Calculated properties

An O atom (bonded to 2 In and 2 Zn; 2.69 Å from the defect) at interstitial H (charge -1; as H on metal; nearest metals Ga at 1.6 Å, Zn at 1.8 Å, Ga at 3.0 Å, Zn at 3.2 Å and Ga at 3.3 Å) in amorphous InGaZnO4 of low density (5.24 g/cm³) was studied in HSE06 on r2SCAN geometries (remark: such values missed their lab check; a learned potential made the glass; usually not the lowest form at this charge), where its NQCC C_Q for ¹⁷O equals -2.62 MHz.
An O atom (bonded to 3 In and 1 Zn; to 3 In without the defect; 3.42 Å from the defect) at an O vacancy (charge +2; the missing O was bonded to 3 In and 1 Zn; nearest metals Zn at 1.9 Å, In at 2.3 Å, In at 2.6 Å, In at 2.7 Å and In at 3.2 Å) in a-In-Zn-O (cation ratio In:Zn = 2:1) was studied in r2SCAN (remark: such values missed their lab check; a learned potential made the glass), where its NQCC C_Q for ¹⁷O equals 3.89 MHz and its EFG asymmetry parameter η equals 0.19.